TaMo2ReS8 (Pmm2, orthorhombic) by r2SCAN+D3(BJ) => heat of formation -1.06 eV per atom
BaSrTi2O6 (BST50) (P4/mmm, tetragonal), +2.4% biaxial strain in the (100) plane by PBE => atomic volume 13.1 Å³ per atom
Cs3ClBr2 (P-6m2, hexagonal) by LDA => atomic volume 41.1 Å³ per atom
WReS2Te2 (P-6m2, hexagonal) by PBE (remark: doubtful: it includes the strain energy of another functional's geometry) => heat of formation -0.11 eV per atom
Hf3Co3GeSi2 (P-6, hexagonal) by MACE-MPA-0 (machine-learned potential) => minimum optical phonon frequency ω_min at the Γ point (imaginary modes negative) 89.20 1/cm
Re2Mo2S3Te5 (Pm, monoclinic) by r2SCAN+D3(BJ) => d_avg (Re site to first-shell neighbours) 2.592 Å
Gd6Pt2Ga (Immm, orthorhombic) by PBE+U => net spin moment 4.97 μB/atom
Li4GeCO6 (C2), at 16 GPa by r2SCAN+SOC => atomic volume 8.3 Å³ per atom
SrSnO2 (Cmc2_1, orthorhombic) by r2SCAN+rVV10 => hole effective mass m_h* harmonically averaged over directions 0.466 mₑ
LaCu2Si2 (I4/mmm), +1.5% uniaxial strain along [110] by r2SCAN => atomic volume 17.1 Å³ per atom
TaVO5 (P2/m, monoclinic), on the lattice of TaNbO5 by PBEsol => calculated E_g 0.73 eV
PtS2 (platinum disulfide), nanosheet by r2SCAN => electron affinity (EA) 4.63 eV
BaGa2ZrO6 (P4/mmm, tetragonal) by WC => heat of formation -2.26 eV per atom
Sc2HfGeO7 (Cm, monoclinic), at 5 GPa by PBE => atomic volume 11.4 Å³ per atom
CoTi (Pm-3m) by MACE-MPA-0 (machine-learned potential) (remark: without LO-TO splitting) => top zone-centre optical mode 158 1/cm
TaWMoC3 (P3m1) by MACE-MPA-0 (machine-learned potential) => atomic volume 10.7 Å³ per atom